First-principles data

reaction Cr(CO)₄(N₂)(g) + e⁻ → Cr(CO)₄⁻(g) + N₂⁺(g) + e⁻ by ωB97M-V//ωB97X-D3(BJ) (remark: not checked against measurements; far from the other functionals) => thermochemical threshold at 0 K 15.24 eV
cubic W (space group Pm-3n, No. 223), substitutional Au, most stable of the symmetry-inequivalent sites by PBEsol on r²SCAN geometries (remark: not checked against measurements) => dissolution energy of Au, referenced to bulk Au 1.04 eV
W_Ti-doped cubic SrTiO₃ (Pm-3m) at 3.7% Ti-site occupancy (6.2×10^20 cm^-3), periodically doped with neutral impurities, r2SCAN cell parameters from before doping, excluding SOC by r2SCAN (remark: not checked against measurements) => Fermi energy EF above the conduction-band minimum (CBM) 0.196 eV
α-Al2O3 (space group R-3c), Ga on Al's site next to interstitial H, charge 0, spin 1/2, about C3 symmetry, nucleus: Al with 6 O at 1.85 to 1.99 Å, 2.79 Å from the atom with the most spin, mean of 6 alike by HSE06 (remark: this charge is never the stable one; the isotropic part lacks core polarization) => principal ²⁷Al hyperfine coupling of smallest magnitude -1.59 MHz, aluminum-27 A-tensor principal value ranked second by magnitude -3.41 MHz, largest-magnitude principal component of A(²⁷Al) -3.68 MHz
tetragonal Ti₂CN (space group I4₁/amd, No. 141), boron trapped by the nitrogen vacancy, B coordinated by 6 Ti, one C_N antisite, vacancy formation included, B from B₂H₆ releasing H₂, removed N referenced to elemental N by PBEsol on rescaled r²SCAN geometries (remark: not checked against measurements) => energy of solution ΔE_sol (ZPE not included) 3.05 eV, solution energy with zero-point vibrational energy (ZPVE) evaluated at the r2SCAN level 2.74 eV
2H-MoTe₂ (space group P6₃/mmc, No. 194), Fe in an interstitial position, μi = μi(pure element) for every species by HSE06 (remark: a lower state may be missing; a hybrid suits this metal reservoir poorly; not checked against measurements) => formation energy (EF = Eg/2) 1.25 eV, preferred defect charge q with the electron chemical potential at mid-gap 0.00 e, formation energy at the VBM for charge state +2 0.66 eV, formation energy at the VBM for charge state +1 0.81 eV, formation energy at the VBM for charge state 0 1.25 eV, formation energy at the VBM for charge state -2 3.17 eV
hydroxylated (-111) surface of monoclinic ZrO₂ with 4.5 bridging OH groups per nm², O atom (in C9H17N2O3Zr; bonded to H and O; accepting an H bond from O, donating an H bond to O) of the adsorbed product of the step O-Zr(C5H5)(NMe2)2* + O3 → O-Zr(C5H5)(NMe2)(NMeCH2-OOOH)* (earlier: ZrCp(NMe2)3 binds at O-H and loses NMe2 as HNMe2), at a coverage of 0.75/nm² by PBEsol ΔSCF on r²SCAN+rVV10 geometries (remark: not checked against measurements; the product may have lower forms; less sure, as electrons probably drifted into a level that the hole pulls down) => O 1s BE shift (reference: O attached to O in O₃ vapor) -3.41 eV
wurtzite ZnO (space group P63mc), Li on Zn's site next to a vacancy of Zn, charge -1, spin 1, about C1 symmetry, nucleus: Zn with 4 O at 1.95 to 1.97 Å, 1.97 Å from the atom with the most spin, the lower in isotropic coupling's size of 2 such by HSE06 (remark: the isotropic part lacks core polarization) => ⁶⁷Zn HFC tensor eigenvalue of least magnitude -8.09 MHz, middle ⁶⁷Zn A-tensor principal value (ordered by magnitude) -10.7 MHz, principal component of A(⁶⁷Zn) with the largest absolute value -11.8 MHz
initially bare (110)-oriented rutile SnO₂ after replacement of 2.3 × 10¹⁴ O atoms/cm² with 2 F per atom removed, reaction O(surface) + 2 HF(g) → 2 F(surface) + H2O(g), 1.29 nm^2 surface supercell by r²SCAN+rVV10 (remark: not checked against measurements; sensitive to the slab's thickness) => mean differential reaction energy over the range from zero to this coverage -2.15 eV, mean differential reaction energy over the coverage step from 1.6 per nm² to this coverage -1.98 eV
substitutional Ir at a lattice site 0.8 Å below the stepped Ru(10-15) surface by rev-vdW-DF2 => Ir height above the topmost atoms of the clean surface -0.72 Å, deviation of the iridium atom from the regular lattice position 0.04 Å, shortest Ir–Ru distance 2.61 Å, net charge on iridium (Bader partitioning) -0.36 e, largest shift in a host atom's position 0.02 Å
tetragonal ZrSiO₄ (space group I4₁/amd, No. 141), F dopant on an O site adjacent to H in an interstitial position, charge 0, C1 symmetry, atom: the defect's F, with 1 H, 1 Si, 2 Zr and 4 O as neighbours by r2SCAN => on-site force constant along the stiffest axis (all other atoms fixed) 10.4 eV/Å², middle eigenvalue of the on-site force-constant matrix with all other atoms held fixed 8.94 eV/Å², on-site IFC (softest axis, other atoms fixed) 7.02 eV/Å²
gaseous PhSH, name: benzenethiol by binary-encounter-Bethe (BEB) theory on G0W0 levels//ωB97X-D3(BJ) (remark: this method missed its lab check) => maximum total electron-impact ionization cross section 18.1 Å²
reaction Ti(N(CH3)2)2Cl2(g) + 2 SiH3N(CH3)2(g) → TiSi2(s) + 4 CH3NCH2(g) + 4 H2(g) + 2 HCl(g) by optB88-vdW//rev-vdW-DF2 (remark: this method missed its lab check, putting depositions too far uphill) => reaction energy (electronic) 7.61 eV, ΔrG at 200 °C, pi = 1 bar for every gas 2.55 eV, ΔrG at 300 °C, pi = 1 bar for every gas 1.67 eV, ΔrG at 400 °C, pi = 1 bar for every gas 0.78 eV
pristine Si₀.₅Ge₀.₅(100) with buckled dimers in a p(2×2) arrangement, surface Si atom (bonded to Si and Ge, and to F and N of the adsorbate; 0.4 Å below the adsorbate-free surface's top heavy atom) beside reacted NF3 (split into FN (on Ge and Si), F (on Si) and F (on Ge)), at a coverage of 0.82/nm² by r²SCAN on r²SCAN+rVV10 geometries (remark: one random arrangement of the alloy; other products may be lower) => initial-state Bader charge of Si (no core hole) 1.61 e, QTAIM charge of Si in the presence of the core hole, including the hole's charge 1.02 e
lone Cu adatom on stepped Ag(111) at the B step (triangular microfacet) by transition-state theory on r²SCAN+rVV10 (remark: this method missed its lab check on barriers; the prefactor is assumed, and may be tenfold off; only a scale, as the barrier is under 3 kT) => exchange rate per path for step descent at 250 °C 1.5e+11 s⁻¹, exchange rate per path for step descent at 400 °C 2.7e+11 s⁻¹
hexagonal HfB₂ (hafnium boride) (space group P6/mmm, No. 191), C in an interstitial position, most favorable C site, 2-fold coordinated by B, μ_C = μ(diamond) by RPBE on rescaled r²SCAN geometries (remark: not checked against measurements) => energy of solution ΔE_sol (ZPE not included) 5.02 eV